Calculated properties

crystal, system, method, result
Li-Si co-doped wurtzite GaN with 8.33% Li and 16.7% Si on the cation sites, "zero stress, one Ga36Si8Li4N48 SQS supercell, coherent switching path through the planar layered-hexagonal structure", r²SCAN+rVV10, V‡ per cation site 21.18 Å3; c/a ratio in the transition-state geometry 1.394; computed energy band gap (at the transition state) 1.44 eV
"HfO2:(Ba,W) in the polar Pca2₁ phase, on 3.12% and 3.12% of cation sites respectively", "zero external stress, one special quasi-random Hf30BaWO64 cell, domain-wall-free switching with interchange of the spacer and polar layers", r²SCAN+rVV10, V‡ per cation site 35.32 Å3; computed energy band gap (at the transition state) 3.22 eV
"vacancy-compensated Ca-doped Pca2₁ Hf0.5Zr0.5O2, Ca on 6.25% of cation sites and vacancies on 3.12% of O sites", "(111) film, equibiaxial strain 0%, one SQS realization (Hf15Zr15Ca2O62), lowest unconstrained path found for polarization switching in 32 f.u.", r²SCAN+rVV10, V‡ per cation site 33.67 Å3; computed energy band gap (at the transition state) 4.00 eV
"vacancy-compensated Be-doped Pca2₁ HfO2, Be on 3.12% of cation sites and vacancies on 1.56% of O sites", "in-plane lattice fixed to the polar phase's (001) plane at +2% biaxial strain, most stable orientation of this phase, one Hf31BeO63 special quasirandom structure", r²SCAN+rVV10, volume per cation 34.01 Å3; mean in-plane stress (tensile positive) 6.9 GPa
wurtzite Zn0.67Mg0.33O with Se on 4.17% of the anion sites, "stress-free, one quasi-random Zn32Mg16O46Se2 cell, uniform polarization reversal through the layered hexagonal structure", r²SCAN+rVV10, V‡ per cation site 23.07 Å3; c/a ratio in the transition-state geometry 1.287; computed energy band gap (at the transition state) 1.59 eV
Zn-Si co-doped wurtzite GaN with 16.7% Zn and 16.7% Si on the cation sites, "(0001) film, equibiaxial strain 0%, one SQS realization (Ga32Zn8Si8N48), lowest unconstrained path found for polarization switching in 48 f.u.", r²SCAN+rVV10, V‡ per cation site 22.42 Å3; c/a ratio in the transition-state geometry 1.659; computed energy band gap (at the transition state) 1.76 eV
polar Pca2₁ phase of Hf0.5Zr0.5O2 doped with N on 3.12% of anion sites and compensated by vacancies on 1.56% of O sites, "(111) film, -2% biaxial strain, Hf16Zr16O61N2 SQS cell, homogeneous polarization switching via Pbcm with O crossing the cation planes", r²SCAN+rVV10, V‡ per cation site 32.41 Å3; computed energy band gap (at the transition state) 3.14 eV
Ca-Hf co-doped wurtzite Al0.75Sc0.25N with 4.17% Ca and 4.17% Hf on the cation sites, "zero stress, single Al32Sc12Hf2Ca2N48 SQS, lowest-energy unconstrained switching path found, 48 f.u. reversed", r²SCAN+rVV10, V‡ per cation site 23.45 Å3; c/a ratio in the transition-state geometry 1.503; computed energy band gap (at the transition state) 3.04 eV
"Zn0.67Mg0.33O:S (wurtzite, 2.08% of anion sites substituted)", "zero stress, one Zn32Mg16O47S SQS supercell, coherent switching path through the planar layered-hexagonal structure", r²SCAN+rVV10, V‡ per cation site 22.73 Å3; c/a ratio in the transition-state geometry 1.315; computed energy band gap (at the transition state) 2.07 eV
zinc blende Zn0.67Mg0.33O with Se on 2.08% of the anion sites, "fully relaxed, single Zn32Mg16O47Se SQS", r²SCAN+rVV10, volume per cation 23.75 Å3
wurtzite AlN with Zn on 16.7% of the cation sites and Si on 16.7% of the cation sites, "(0001) film at -1% biaxial strain, one quasi-random Al32Zn8Si8N48 cell, lowest unconstrained path found for polarization reversal in 48 formula units", r²SCAN+rVV10, V‡ per cation site 20.83 Å3; c/a ratio in the transition-state geometry 1.668; computed energy band gap (at the transition state) 2.96 eV
"Hf0.5Zr0.5O2:(Ba,W) in the polar Pca2₁ phase, on 6.25% and 6.25% of cation sites respectively", "zero stress, single Hf14Zr14Ba2W2O64 SQS, lowest-energy unconstrained switching path found, 32 f.u. reversed", r²SCAN+rVV10, V‡ per cation site 34.83 Å3; computed energy band gap (at the transition state) 2.99 eV
zinc blende BeO doped with 25% Mg on the cation sites, "fully relaxed, single Be36Mg12O48 SQS", r²SCAN+rVV10, volume per cation 15.82 Å3
"orthorhombic antipolar ZrO2 (space group No. 61, Pbca) containing gallium on 6.25% of its cation sites and charge-balancing oxygen vacancies on 1.56% of its O sites", "in-plane lattice fixed to the polar phase's (111) plane at -1% biaxial strain, most stable orientation of this phase, one Zr30Ga2O63 special quasirandom structure", r²SCAN+rVV10, volume per cation 33.10 Å3; mean in-plane stress (tensile positive) -3.3 GPa
Be-substituted wurtzite ZnO (8.33% cation-site substitution), "(0001)-oriented film at +2% epitaxial strain, biaxial, one Zn44Be4O48 special quasirandom structure, uniform switching through the hexagonal layered (h-BN-type) phase", r²SCAN+rVV10, V‡ per cation site 21.55 Å3; c/a ratio in the transition-state geometry 1.461; computed energy band gap (at the transition state) 1.62 eV
polar orthorhombic (Pca21) HfO2 with Ti on 12.5% of the cation sites, "(111) film at -2% biaxial strain, one quasi-random Hf28Ti4O64 cell, uniform polarization reversal with the polar and spacer layers swapping roles", r²SCAN+rVV10, V‡ per cation site 33.11 Å3; computed energy band gap (at the transition state) 3.65 eV